Calculated properties

Formula  Space group  System  Functional  Result
Cr2Ti2N5  C2/m  (103) surface  DFT (r2SCAN)  surface energy γ 1.23 J/m^2
tetragonal K2 O3 Sn2  P41212  -  r²SCAN+rVV10  B0 32 GPa